{"formula": "cubic Ag", "sg": "Fm-3m", "case": "vacancy-assisted Ca migration, substituting for Ag, as a complex with a vacant Ag site", "xc": "DFT (r2SCAN)", "Bader atomic charge of calcium in the transition-state configuration [e]": 1.37, "local magnetic moment on Ca in the transition state [μB]": 0, "saddle-point relaxation volume [Å3]": 7.8, "shortest Ca–Ag separation in the transition-state geometry [Å]": 2.90}